rev-vdW-DF2 predicts that tetragonal mercuric oxide has a formation energy from the elements of -0.24 eV per atom. In experiments on HgO (Pnma), the formation enthalpy is -0.4701 eV/atom (298 K, red form).
DFT-r2SCAN predicts that CaPd (Cmcm) has a formation energy from the elements of -0.67 eV per atom.
r²SCAN+rVV10 predicts that Ba₄N₂ClF (R3̄m) has a formation energy from the elements of -1.84 eV per atom.
r²SCAN+rVV10 gives Pb5Po3Se2 (R-3m) a formation energy from the elements of -0.45 eV per atom.
r²SCAN+rVV10 gives ThAuSi (P6̄m2) a formation energy from the elements of -0.84 eV per atom.
r²SCAN+rVV10 gives pyrite-type palladium diarsenide a formation energy from the elements of -0.36 eV per atom.
r²SCAN+rVV10 predicts that InZrS₃Cl (P2₁/m) has a formation energy from the elements of -1.40 eV per atom.
DFT-HSE06 gives defect chalcopyrite cadmium thioaluminate (I4̄) a formation energy from the elements of -1.12 eV per atom.
DFT-r2SCAN gives Zr₃P₂Te (R3̄m) a formation energy from the elements of -1.41 eV per atom.
DFT-r2SCAN gives ScHf₃B₂N₃ (P3m1) a formation energy from the elements of -1.70 eV per atom.
DFT-r2SCAN gives Sr₂YCu₃O₇ (Pmmm) a formation energy from the elements of -2.08 eV per atom.
DFT-PBEsol predicts that ThPa₃Co₄Sn₄ (I4̄2m) has a formation energy from the elements of -0.44 eV per atom.
DFT-r2SCAN gives PdCu₃H (Pm3̄m) a formation energy from the elements of 0.03 eV per atom.
r²SCAN+rVV10 predicts that double perovskite Ba₂MgTeO₆ has a formation energy from the elements of -2.61 eV per atom.
DFT-r2SCAN gives LiCa2NiN2 (Pmmm) a formation energy from the elements of -0.77 eV per atom.
r²SCAN+rVV10 predicts that GePS (C2) has a formation energy from the elements of -0.22 eV per atom.